{"compound": "aqueous cleavage of the Si-O bond of SiF-O at a corner of the prism Si6O9, on the edge between its two triangles, whose other corners bear H (a cluster model of SiO2) by HF2⁻", "system": "3 additional explicit water molecules, 1 M etchant, associative mechanism", "method": "PBE0-D3(BJ)/SMD//B3LYP-D4", "remark": "this method missed its lab check; in ωB97M-V/SMD it lies below a neighboring minimum, so is no barrier from that side", "free energy of the H-transfer transition state TS3 relative to the isolated reactants at 25 °C [kJ mol⁻¹]": 20.1}
{"compound": "F⁻-induced Ge–O bond scission in the GeO2 model cluster Ge(OGeH3)2(OH)-OGeH3 in water", "system": "3 additional explicit water molecules, 1 M etchant, associative mechanism", "method": "ωB97M-V/C-PCM//B3LYP-D4", "remark": "this method missed its lab check; in ωB97M-V/SMD it lies below a neighboring minimum, so is no barrier from that side", "free energy of the third transition state (Ge-O bond breaking) with respect to the isolated reactants at 25 °C [kJ mol⁻¹]": 53.8}
{"compound": "aqueous-phase Ta–O bond scission in the Ta2O5 cluster model TaO(OH)2-OTaO(OH)2 by CH3COOH", "system": "3 additional explicit H₂O, etchant at 1 mol L⁻¹, path starting with binding of the new group at the metal center", "method": "r2SCAN-D4/SMD//B3LYP-D4", "remark": "this method missed its lab check; in ωB97M-V/SMD it lies below a neighboring minimum, so is no barrier from that side; includes the metal's uptake of water; the metal may hold too few waters; forms with a further bridge, which can be much lower, were left out", "free energy of the H-transfer transition state TS3 relative to the isolated reactants at 25 °C [kJ mol⁻¹]": -71.7}
{"compound": "splitting of Si(CH3)(OH)2–OSiH3 (a cluster mimicking low-k organosilica) at the Si–O bond by HF under aqueous conditions", "system": "2 additional explicit water molecules, 1 M etchant, associative mechanism", "method": "DLPNO-CCSD(T)/CBS//B3LYP-D4 plus ωB97M-V/SMD solvation", "remark": "this method missed its lab check; in ωB97M-V/SMD it lies below a neighboring minimum, so is no barrier from that side", "free energy of the third transition state (Si-O bond breaking) with respect to the isolated reactants at 25 °C [kJ mol⁻¹]": 49.8}
{"compound": "cleavage of the In–As bond by H2SO4 in water for the In(OH)2(H2O)-AsH2 cluster model of InAs", "system": "3 more waters included explicitly, 1 mol dm⁻³ etchant with its components already associated, metal first takes up the new ligand", "method": "ωB97M-V/C-PCM//B3LYP-D4", "remark": "this method missed its lab check; includes the metal's uptake of water; the metal may hold too few waters", "free energy of the third transition state (In-As bond breaking) with respect to the isolated reactants at 25 °C [kJ mol⁻¹]": -46.6, "Gibbs energy ΔG of the post-reactive complex relative to the reactants at infinite separation (25 °C) [kJ mol⁻¹]": -75.1}
{"compound": "the aqueous cleavage of the Si-O bond of Si(OH)2-O in the ring Si(OH)2O(SiH2O)4 (a cluster model of SiO2) by two HF", "system": "3 further explicit waters, etchant at 1 mol/L, its parts already together, associative path", "method": "r2SCAN-D4/SMD//B3LYP-D4", "remark": "this method missed its lab check; in ωB97M-V/SMD it lies below a neighboring minimum, so is no barrier from that side; a structure keeps a stray imaginary mode", "free energy of the third transition state (Si-O bond breaking) with respect to the isolated reactants at 25 °C [kJ mol⁻¹]": 36.5}
{"compound": "hydrolytic Si–O bond scission by H3O⁺ in aqueous acid for silicon oxynitride modeled as the Si(NH2)(OH)2-OSiH3 cluster", "system": "3 additional explicit water molecules, 1 M etchant, associative mechanism", "method": "LC-ωPBE-D3(BJ)/SMD//B3LYP-D4", "remark": "this method missed its lab check", "free energy of the H-transfer transition state TS3 relative to the isolated reactants at 25 °C [kJ mol⁻¹]": 8.0}
{"compound": "the aqueous cleavage of the Si-H bond of Si(OH)3-H by NH2O⁻", "system": "3 further explicit waters, etchant at 1 mol/L, associative path", "method": "ωB97M-V/SMD//B3LYP-D4", "remark": "this method missed its lab check; in ωB97M-V/SMD it lies below a neighboring minimum, so is no barrier from that side", "free energy of the H-transfer transition state TS3 relative to the isolated reactants at 25 °C [kJ mol⁻¹]": 10.6}
{"compound": "cleavage of the Si–O bond by H3PO4 in water for the SiF3-OSiH3 cluster model of SiO2", "system": "4 additional explicit water molecules, 1 M etchant, associative mechanism", "method": "ωB97M-V/C-PCM//B3LYP-D4", "remark": "this method missed its lab check; in ωB97M-V/SMD it lies below a neighboring minimum, so is no barrier from that side", "free energy of the H-transfer transition state TS3 relative to the isolated reactants at 25 °C [kJ mol⁻¹]": 22.9}
{"compound": "cleavage of the Y–O bond by H3PO4 in water for the YF2(H2O)-OY(OH)2(H2O) cluster model of Y2O3", "system": "3 additional explicit H₂O, etchant at 1 mol L⁻¹, path starting with binding of the new group at the metal center", "method": "ωB97M-V/C-PCM//B3LYP-D4", "remark": "this method missed its lab check; in ωB97M-V/SMD it lies below a neighboring minimum, so is no barrier from that side; includes the metal's uptake of water; the metal may hold too few waters; forms with a further bridge, which can be much lower, were left out", "free energy of the third transition state (Y-O bond breaking) with respect to the isolated reactants at 25 °C [kJ mol⁻¹]": -197.0}
{"compound": "cleavage of the Si–N bond by HF in water for the SiF3-NHBH2 cluster model of SiBN", "system": "3 additional explicit water molecules, 1 M etchant, associative mechanism", "method": "DLPNO-CCSD(T)/CBS//B3LYP-D4 plus ωB97M-V/SMD solvation", "remark": "this method missed its lab check; in ωB97M-V/SMD it lies below a neighboring minimum, so is no barrier from that side", "free energy of the third transition state (Si-N bond breaking) with respect to the isolated reactants at 25 °C [kJ mol⁻¹]": 16.9}
{"compound": "the aqueous cleavage of the Si-N bond of Si(NHSiH3)(OH)2-NHSiH3 (a cluster model of silicon nitride) by HF2⁻", "system": "3 further explicit waters, etchant at 1 mol/L, associative path", "method": "PBE0-D3(BJ)/SMD//B3LYP-D4", "remark": "this method missed its lab check", "free energy of the third transition state (Si-N bond breaking) with respect to the isolated reactants at 25 °C [kJ mol⁻¹]": 15.6}
{"compound": "water-induced Si–N bond scission in aqueous SiF3-N(CH3)SiH3 (a molecular model of SiCN)", "system": "associative pathway in pure water, 3 extra explicit H2O", "method": "LC-ωPBE-D3(BJ)/SMD//B3LYP-D4", "remark": "this method missed its lab check; no saddle was found, so a constrained structure stands in for it", "free energy of the third transition state (Si-N bond breaking) with respect to the isolated reactants at 25 °C [kJ mol⁻¹]": -11.2}
{"compound": "aqueous-phase Si–O bond breaking by HF in the Si(OH)3-OC(O)CH3 cluster modelling deposited SiO2", "system": "3 additional explicit water molecules, 1 M etchant, associative mechanism", "method": "LC-ωPBE-D3(BJ)/SMD//B3LYP-D4", "remark": "this method missed its lab check; in ωB97M-V/SMD it lies below a neighboring minimum, so is no barrier from that side", "Gibbs energy ΔG at 25 °C of transition state 3 (silicon–oxygen bond cleavage accompanied by hydrogen transfer) referenced to infinitely separated reactants [kJ mol⁻¹]": 7.4}
{"compound": "the aqueous cleavage of the Ga-As bond of Ga(OH)2(H2O)-AsH2 (a cluster model of GaAs) by HF", "system": "1 further explicit water, etchant at 1 mol/L, a path on which the metal first binds the new group", "method": "ωB97M-V/C-PCM//B3LYP-D4", "remark": "this method missed its lab check; in ωB97M-V/SMD it lies below a neighboring minimum, so is no barrier from that side; includes the metal's uptake of water; the metal may hold too few waters", "free energy of the third transition state (Ga-As bond breaking) with respect to the isolated reactants at 25 °C [kJ mol⁻¹]": -2.6}
{"compound": "the aqueous cleavage of the Si-O bond of Si(OH)3-OSi(CH3)3 (a cluster model of a silylated oxide or low-k film) by water (helped by H3PO4)", "system": "3 further explicit waters, etchant at 1 mol/L, associative path", "method": "ωB97M-V/SMD//B3LYP-D4", "remark": "this method missed its lab check; in ωB97M-V/SMD it lies below a neighboring minimum, so is no barrier from that side", "free energy of the third transition state (Si-O bond breaking) with respect to the isolated reactants at 25 °C [kJ mol⁻¹]": 80.0}